HSE06 run on orthorhombic TiRu2IrAl2 (Cmmm) finished: calculated energy band gap = 0.00 eV
r2SCAN+SOC run on orthorhombic Nb2Ti2CN2 (Imm2) finished: atomic volume = 11.6 Å³/atom
PBEsol run on SrMgAsCl (R3m) finished: ΔEf = -1.38 eV/atom
r2SCAN run on monoclinic PbGe (C2/m), at 2 GPa finished: lowest optical phonon frequency at Γ (imaginary shown as negative) = 24.09 cm⁻¹
PBEsol run on monoclinic Mg6SSe5 (C2/m) finished: εs = 17.4
HSE06 run on triclinic YSc5WO12 (P1) finished: calculated energy band gap = 4.82 eV
mBEEF run on hexagonal Ag2LiSb (P6_3/mmc) finished: density of states within about 0.4 eV of the Fermi energy = 0.101 states/eV per atom
r2SCAN run on tetragonal BaZnAl3 (I4mm) finished: D_calc = 4.149 g/cm^3, average nearest-neighbour interatomic distance = 2.823 Å, lattice parameter a = 4.434 Å, cell length c = 11.55 Å, average distance from the Al site to the atoms in its nearest-neighbour shell = 2.707 Å